Within DFT-PBEsol, Ir substituting for Ru in KRuO3 in R-3m (1 in 8) is found to have a substitutional energy of 1.40 eV.

the SiGe (001) surface in C2/m (H-terminated 20.1 Å slab) was studied in HSE06@PBE (remark: doubtful: the cell's symmetry or starting geometry may have kept it from a lower structure), where its electron affinity equals 3.46 eV.

Within PET-MAD-S 1.6 (machine-learned potential), Cd$_{2}$Si$_{2}$P$_{3}$As in C2 is found to have an E$_{form}$ of -0.26 eV atom⁻¹.

Within HSE12, BaZnO$_{2}$ in Pna2$_{1}$ is found to have a calculated bandgap of 4.21 eV.

A substitutional Ge impurity at the As site in Sr$_{5}$BiAs$_{2}$ in Fmmm (1-in-8 replacement) was studied in DFT-HSE06, where its electronic DOS in a window of about ±0.4 eV centered on the Fermi energy equals 0.268 states/eV per atom.

Within DFT-PBEsol, a substitutional Pb impurity at the Sn site in SnGe$_{11}$ in C222 (1-in-4 replacement) is found to have an electronic DOS in a window of about ±0.4 eV centered on the Fermi energy of 0.060 states/eV per atom.

A substitutional Zn impurity at the Co site in chi-WCo$_{3}$ (1-in-18 replacement) was studied in DFT-r2SCAN, where its electronic DOS in a window of about ±0.4 eV centered on the Fermi energy equals 0.643 states/eV per atom, its spin polarization around the Fermi energy equals 2.70 %, its cell spin magnetic moment equals 7.053 Bohr magnetons and its largest on-site spin moment equals 0.803 Bohr magnetons.

Within DFT-r2SCAN, the TiCo$_{3}$ (0001) surface in P6$_{3}$/mmc (d$_{slab}$ = 18.5 Å) (remark: doubtful) is found to have a surface energy of 2.41 J/m2.

Within r2SCAN+rVV10, the NbRh (110) surface in Pmma (d$_{slab}$ = 6.5 Å) (remark: doubtful: it includes the strain energy of another functional's geometry) is found to have a surface energy of 2.98 J/m2.

Within DFT-r2SCAN, a substitutional Nb impurity at the Mn site (next to 7 Al and 5 Mn) in gamma2-Mn$_{5}$Al$_{8}$ (1-in-10 replacement) (remark: doubtful) is found to have a cell length a of 13.01 Å, a lattice constant c of 7.963 Å, a mean dopant–neighbour distance over the 12 closest atoms of 2.771 Å and a ΔV/V (per-atom volumes) of 3.653 %.

Within DFT-HSE06, the Mn$_{2}$ZnO$_{6}$ (10$\bar{1}$1) surface in P$\bar{3}$1m (d$_{slab}$ = 11.9 Å) is found to have a net magnetic moment μ of 0.44 μ_B/atom.

Within DFT (LDA), the wurtsalt ZnZrN$_{2}$ (11$\bar{2}$0) surface in P3m1 (d$_{slab}$ = 6.5 Å) (remark: doubtful: it includes the strain energy of another functional's geometry) is found to have a surface energy of 1.65 J/m2.